Calculated properties

We ran PBEsol on the Pt-Cu compound PtCu₅ (P3̄m1) and found that its average DOS within approximately ±0.2 eV of the Fermi level is 0.332 states/eV per atom.
We ran LDA on titanium niobium silicide (TiNbSi₄) (F222) and found that its average DOS within approximately ±0.2 eV of the Fermi level is 0.265 states/eV per atom.
When the (100) surface of yttrium ruthenium silicide (YRu₂Si₂) (I4/mmm) (8.3 Å thick layer) is calculated with PBEsol, the average DOS within approximately ±0.2 eV of the Fermi level is 0.748 states/eV per atom.
We ran PBE on the (100) surface of Ti-W compound TiW (Cmmm) (7.8 Å thick layer) and found that its average DOS within approximately ±0.2 eV of the Fermi level is 1.266 states/eV per atom.
We ran PBE+D3 on a (10-10) film of Au-Cu-Sn compound AuCuSn₂ (thickness ~8 Å, In replacing the outermost Sn atoms) and found that its average DOS within approximately ±0.2 eV of the Fermi level is 0.363 states/eV per atom.
We ran LDA on the (100) surface of calcium manganese germanide (CaMn₂Ge₂) (I4/mmm) (3.9 Å thick layer) and found that its average DOS within approximately ±0.2 eV of the Fermi level is 0.967 states/eV per atom, its spin polarization near the Fermi level is -36.53 % and its maximum local spin moment is 3.472 μ_B.
We ran LDA on TaMoS4 (Pm) and found that its average DOS within approximately ±0.2 eV of the Fermi level is 0.449 states/eV per atom.
When the (10-10) surface of PdNi (R-3m) (4.6 Å film) is calculated with LDA, the average DOS within approximately ±0.2 eV of the Fermi level is 1.783 states/eV per atom, the spin polarization near the Fermi level is -75.74 % and the maximum local spin moment is 0.927 μ_B.